Calculated properties

| Crystal | Space group | System | Method | Remark | Result |
|---|---|---|---|---|---|
| (101) surface of α-cristobalite SiO₂ with 4.9 Q³ silanols/nm² | - | band of the antisymmetric Si-O stretch of O bonded to two Si (one mode per cell) at the reacting site after the step O-SiMe3* + SiCl4 → O-SiCl3* + SiMe3Cl (earlier: SiMe3(NMe2) binds at O-H and loses NMe2 as HNMe2), 1.6 nm² supercell | HSE06-D3(BJ) | such values missed their lab check in r2SCAN+rVV10; the product may have lower forms | harmonic vibrational frequency 1153 cm-1 |
| amorphous In-Ga-Zn oxide (In:Ga:Zn = 2:1:3) | - | O atom (bonded to 1 In, 1 Ga and 1 Zn; 1.52 Å from the defect) at interstitial H (charge -1; as a hydroxyl; nearest metals Ga at 2.3 Å, Zn at 2.6 Å, Ga at 2.6 Å, In at 2.8 Å and In at 2.8 Å) | r2SCAN meta-GGA | not checked against measurements; a learned potential made the glass; metals trap two of the electrons, and in HSE06 such forms are almost never as stable as charge +1; includes a lasting rearrangement of the glass; without the cell's charged background, about 0.2 eV higher per unit of positive charge; with the core hole its sign may differ | initial-state chemical shift of the O 1s binding energy from its mean in the defect-free film -0.10 eV; O 1s binding energy shift in the initial-state approximation, relative to the same atom without the defect 0.13 eV |
| outward hopping of F at the Sc termination of ScSi(010) | - | axes c < a < b, 1.7 F atoms/nm², from its most stable site 2.15 to 4.3 Å deep to that up to 2.15 Å deep | RPBE on rescaled rev-vdW-DF2 geometries | not checked against measurements | overall electronic energy barrier (w/o ZPVE) 1.67 eV |
| bixbyite indium oxide | Ia3̄, #206 | Tc substituting for In, charge +2, spin 1, on the In site with 6 O at a mean 2.19 Å, about C2 symmetry, nucleus: In with 6 O at 2.15 to 2.34 Å, 3.4 Å from the atom with the most spin, mean of 2 alike | r²SCAN on HSE06 geometries | the isotropic part lacks core polarization | isotropic hyperfine coupling constant a_iso for ¹¹⁵In 75.1 MHz; ¹¹⁵In dipolar hyperfine coupling T (A∥ = A_iso + 2T) 1.81 MHz |
| SiCH₃ on Co/Si-terminated CoSi(100) with 6.8 preadsorbed N atoms/nm² | - | 1.17 nm² surface supercell | rev-vdW-DF2 | this method missed its lab check on clean surfaces; the surface itself rearranges; the layer rearranges into a lower form than its reference; may include a further rebuilding of the surface | formation energy relative to CH₄(g), SiH₄(g) and H₂(g) -0.47 eV; change in adsorption energy relative to the clean surface (positive = weaker binding) -0.13 eV |
| the aqueous cleavage of the Si-H bond of SiH2(NH2)-H (a cluster model of hydrogen-rich nitride or polysilazane) by HF | - | 3 further explicit waters, etchant at 1 mol/L, an alternative to the lowest path found, associative path | DLPNO-CCSD(T)/CBS//B3LYP-D4 plus ωB97M-V/SMD solvation | this method missed its lab check | activation free energy at 25 °C (largest rise from the reactants or any earlier minimum) 120.1 kJ mol⁻¹ |
| wurtzite aluminum nitride | P6₃mc, #186 | H interstitial defect adjacent to Be substituting for Al, net magnetization 1 μB (q = -1), 0 μB (q = -2) | r2SCAN meta-GGA | one charge is never the lowest (negative U); the pair isn't bound at some charges; such values missed their lab check | Franck–Condon shift d_FC in charge state -1, from the geometry of charge state -2 1.11 eV; Huang–Rhys factor in charge state -1, starting from the geometry of charge state -2 16; effective phonon energy at charge -1, -1/-2 configuration coordinate 62 meV; Franck–Condon shift d_FC in charge state -2, from the geometry of charge state -1 1.50 eV; Huang–Rhys factor in charge state -2, starting from the geometry of charge state -1 19; effective phonon energy at charge -2, -1/-2 configuration coordinate 76 meV |
| Mo2C | Pbcn | Li on Mo's site, rich limits set by the pure elements or spontaneous vacancies, ignoring other compounds | RPBE on r²SCAN geometries | not checked against measurements | solution energy of Li under Mo-rich conditions, relative to bulk Li 0.70 eV; solution energy of Li under C-rich conditions, relative to bulk Li 0.42 eV |
| MoBr₄ on CO-precovered Mo(110) (10.7 CO/nm²) | - | 1.12 nm² surface supercell | RPBE//rev-vdW-DF2 | a rough estimate, and no saddle; the path's top lies elsewhere | energy required to push the molecule through the adsorbed layer, relative to the gas 4.23 eV |
| gaseous Co(OOH)(CO)3 | - | - | ωB97M-V//ωB97X-D3(BJ) | - | singlet–triplet gap (E_S − E_T) 33.1 kJ mol⁻¹ |
| zinc-blende gallium phosphide | F4̄3m, #216 | Ga-site vacancy adjacent to N substituting for P, charge -2, spin 1/2, about C1 symmetry, nucleus: Ga with 4 P at 2.34 to 2.38 Å, 2.34 Å from the atom with the most spin | r²SCAN on HSE06 geometries | - | Voronoi spin population of the atom 0.004 electrons |
| Si–N bond-breaking reaction between H₃PO₄ and SiF₃-NHSi(OH)₃ (silicon nitride in the cluster approximation) under aqueous conditions | - | 3 extra explicit H2O, [etchant] = 1 M, associative pathway | PBE0-D3(BJ)/SMD//B3LYP-D4 | this method missed its lab check | fourth transition-state free energy with respect to infinitely separated reactants (hydrogen transfer, 25 °C) -21.2 kJ mol⁻¹; Gibbs free energy of the fourth intermediate (adduct) relative to the separated reactants at 25 °C -20.8 kJ mol⁻¹; Gibbs free energy at 25 °C of the fifth transition structure (breaking Si–N bond) referenced to the infinitely separated reactants 4.7 kJ mol⁻¹; ΔG of the product complex vs. separated reactants (25 °C) -39.9 kJ mol⁻¹ |
| antipolar orthorhombic (Pbca) ZrO2 | - | clamped to the polar phase's (101) plane at +2% biaxial strain, in its own lowest orientation | HSE06 on r²SCAN+rVV10 geometries | not checked against measurements | energy relative to the polar orthorhombic Pca2_1 film 3.0 meV per formula unit |
| bare CoSi2(111), ending in a Si-Co-Si trilayer | - | N atom (bonded to 2 C and Si, and to Si of the surface) of intact adsorbed SiH3(NMe2), coverage 0.91 per nm² | r²SCAN ΔSCF on r²SCAN+rVV10 geometries | not checked against measurements; at best metastable, as a reacted form is lower | core-level N 1s binding-energy shift (relative to N bonded to 2 C and Si in gaseous SiH3(NMe2), after adding the adsorbate-free surface's work function) 0.83 eV; initial-state part of the N 1s shift (relative to N bonded to 2 C and Si in gaseous SiH3(NMe2), after adding the adsorbate-free surface's work function) 3.54 eV; final-state (screening) part of the N 1s shift (relative to N bonded to 2 C and Si in gaseous SiH3(NMe2), after adding the adsorbate-free surface's work function) -2.71 eV |
| amorphous In-Ga-Zn-O (In:Ga:Zn = 1:1:4) | - | Zn atom (bonded to 4 O; 2.51 Å from the defect) at an O vacancy with one H 4.2 Å away (charge -1; as H on metal; the missing O was bonded to 4 Zn; the metals nearest to the vacant site are Zn at 1.5 Å, Zn at 1.7 Å, In at 2.1 Å, Zn at 2.7 Å and Zn at 3.3 Å) | LAK on r²SCAN geometries | such values missed their lab check; a learned potential made the glass; it may ionize in a larger cell; metals trap two of the electrons, and in HSE06 such forms are almost never as stable as charge +1 | C_Q (e²qQ/h) of ⁶⁷Zn 22.4 MHz |
| amorphous In-Ga-Zn-O (In:Ga:Zn = 4:1:1) | - | O atom (neighbours Ga at 1.82 Å (which has 4 O), In at 2.10 Å (4 O), In at 2.14 Å (5 O); 2.39 Å from the defect) at an O vacancy (charge 0; the missing O was bonded to 2 In and 1 Ga; nearest metals Ga at 1.6 Å, In at 1.8 Å, In at 2.5 Å, In at 3.3 Å and In at 3.5 Å) | r²SCAN with a full core hole | such values missed their lab check; a learned potential made the glass | O K-edge XAS onset shift vs. the same atom in the defect-free structure -0.30 eV; change in oxygen K-edge X-ray absorption centroid energy from that of the same atom without the defect -0.25 eV |
| bare InAs(110) | - | N atom (in NH2; bonded to 2 H, and to In of the surface) of the adsorbed product of the step NH3 → NH2* + H* (NH3 dissociates at a bond to H), coverage 0.64 per nm² | PBEsol ΔSCF on r²SCAN+rVV10 geometries | its lab check passed, but had no case like this; the product may have lower forms | BE(N 1s) relative to E_vac of the surface prior to adsorption (single-line experimental calibration) 401.53 eV |
| iridium | Fm3̄m, #225 | substitutional Cd impurity | r2SCAN meta-GGA | not checked against measurements | solution energy of Cd relative to bulk Cd 1.05 eV |
| O interstitial in low-density amorphous InGaZnO₄ (4.75 g/cm³) | - | site where it relaxes to a peroxide ion in the 0 charge state, with one O coordinated to In at 2.17 and 2.25 Å and the other to Zn at 2.09 Å and In at 2.16 Å | DD-PBE0 | a learned potential made the glass; not checked against measurements, and a related check on crystals missed; a single hole may be bound too weakly; one site in one model; includes a lasting rearrangement of the glass | U_eff -1.34 eV |
| bare TiN(100) | - | C atom (in C9H24N3Zr; bonded to 3 H and N; one of 3 alike) of the adsorbed product of the step Zr(NEtMe)4 → Zr(NEtMe)3* + NEtMe*, coverage 0.86 per nm² | PBEsol ΔSCF on r²SCAN+rVV10 geometries | its lab check passed, but had no case like this; the product may have lower forms; the hole is probably overscreened in this small cell | C 1s core-level binding energy relative to E_F (calibrated against one experimental peak) 286.49 eV |
| amorphous In-Ga-Zn-O (In:Ga:Zn = 3:1:1) | - | Ga atom (bonded to 4 O; 2.73 Å from the defect) at interstitial H (charge +1; as a hydroxyl; nearest metals In at 2.6 Å, In at 2.6 Å, In at 2.6 Å, Ga at 2.7 Å and In at 2.8 Å) | r2SCAN meta-GGA | such values missed their lab check; a learned potential made the glass; includes a lasting rearrangement of the glass | nuclear quadrupole coupling constant C_Q of ⁷¹Ga 24.5 MHz; quadrupole asymmetry parameter η 0.23 |
| amorphous indium gallium oxide with an atomic In:Ga ratio of 2:1 | - | In atom (bonded to 5 O; to 6 O without the defect; 2.43 Å from the defect) at an O vacancy holding one H (charge -1; as H on metal; the missing O was bonded to 4 In; nearest metals In at 2.0 Å, In at 2.2 Å, In at 2.4 Å, In at 2.6 Å and Ga at 3.4 Å) | LAK on r²SCAN geometries | such values missed their lab check, which had only other elements; a learned potential made the glass; it may ionize in a larger cell; metals trap two of the electrons, and in HSE06 such forms are almost never as stable as charge +1; includes a lasting rearrangement of the glass | nuclear quadrupole interaction constant C_Q(¹¹⁵In) 110 MHz |
| clean platinum (111) surface | - | ordered monolayer of the thiol C2H6S (R-SH → RS* + ½ H2, R = ethyl), surface density 4.28 molecules per nm², 2 in each cell | optB88-vdW on rev-vdW-DF2 geometries | this kind of calculation missed its lab check; such changes were mostly too negative; noisy by about 0.05 eV | work function change upon coating -2.23 eV |
| interstitial H near the Ge(111)/GeO₂ interface | - | 2.9 Å into Ge from interface 1, 1 Ge bonds at q = +1, 1 Ge bonds at q = -1 | TASK | one site in one model; the same calculation in HSE06 missed its lab check | Fermi energy relative to the Ge VBM at which charge states 0 and -1 are equally stable 0.32 eV |